Calculated properties

crystal; space group; case; method; remark; CBM effective mass [m_0]
BiIr₄As₃S₄; R3, No. 146; -; r2SCAN; -; 0.81
ScAsSe; Pnma; -; HISS; -; 0.40
Cu3NiV4O14; P1; -; HSE06; -; 3.93
Zn₂HgSSe₂; Imm2, No. 44; -; r2SCAN+D3(BJ)-ATM+SOC; -; 0.09
BaCaAs2; P-6m2; -; TASK; -; 0.27
SrI2; R-3m; sheet, 1 layer; LDA; -; 0.57
CaS₂O₆; R3, No. 146; -; r2SCAN+D3(BJ); doubtful: two programs disagree under rVV10; 0.98
GaAlNa₄F₁₀; C2/m, No. 12; -; PBEsol; doubtful: it relaxed to a cell whose proportions differ from the given one's by over 8%; 0.59
BaSrHfS4; Cmmm; -; r2SCAN; doubtful; 0.27
Mo₂SSe₂Te; Cm, No. 8; 2D form, 4-layer stack; HISS; doubtful; 0.53
AlIn₄P₂As₃; Cm, No. 8; -; r2SCAN+D4+SOC; -; 0.06
NbYN₂O; Pmc2₁, No. 26; -; r2SCAN+D3(BJ); -; 1.04
Li2TeI6; R-3; -; MGGAC; doubtful; 2.43
SrAgO2; C2/m; -; PBEsol; -; 0.42
Al₄CaBaO₈; Pm, No. 6; -; WC; doubtful; 1.32
Zn₃Sr₂O₅; Immm, No. 71; -; HSE12s; -; 0.36